| Crystal | Method | Specific resistance [fΩ m²] |
|---|---|---|
| a Σ13(510) grain boundary in Mo | LDA (SIESTA, unrelaxed, basis: double-ζ polarised, grid ry: 400, mesh ang: 28, reach ang: 12, transmission mesh ang: 130) | 0.543 |
| O-decorated Ru (10$\bar{1}$4) grain boundary (interstitial site 1 + tight substitutional site) | r2SCAN (CP2K, on a learned potential's structure, mesh ang: 28, transmission mesh ang: 130) | 0.781 |
| Ru (10$\bar{1}$3) grain boundary with C at interstitial site 1 | r2SCAN (CP2K, on a learned potential's structure, mesh ang: 28, transmission mesh ang: 130) | 0.379 |
| Σ5(210) boundary of copper with its most spacious atomic site left vacant in a cell enlarged by a factor of 2 | LDA (CP2K, on a learned potential's structure, mesh ang: 28, transmission mesh ang: 130) | 0.285 |
| Σ17(223) GB in Cu with O occupying interstitial position 1 | LDA (SIESTA, on a learned potential's structure, single-ζ, mesh ang: 28, transmission mesh ang: 130) | 0.48 |
| Cu Σ11(332) GB with S substituted at its most open site | r2SCAN (CP2K, on a learned potential's structure, mesh ang: 28, transmission mesh ang: 130) | 0.484 |